| crystal | space group | functional | result |
|---|---|---|---|
| actinium protactinium platinum germanide (AcPaPt2Ge2) | P-3m1 | r2SCAN | mean Bader basin volume (Ac) 25.0 Å³; mean Bader basin volume (Pa) 19.8 Å³; mean Bader basin volume (Pt) 24.9 Å³; mean Bader basin volume (Ge) 19.5 Å³ |
| Ca2CuZn4Ga3 intermetallic | P-4m2 | r2SCAN | mean Bader basin volume (Ca) 14.3 Å³; mean Bader basin volume (Cu) 17.7 Å³; mean Bader basin volume (Zn) 18.4 Å³; mean Bader basin volume (Ga) 21.4 Å³ |
| Ag3MnBr7 | Cm | r2SCAN+U+rVV10 | mean Bader basin volume (Ag) 20.4 Å³; mean Bader basin volume (Mn) 11.6 Å³; mean Bader basin volume (Br) 34.7 Å³ |
| Hf3Cu4Sn2 intermetallic | P-62m | r2SCAN | mean Bader basin volume (Hf) 15.7 Å³; mean Bader basin volume (Cu) 14.9 Å³; mean Bader basin volume (Sn) 24.3 Å³ |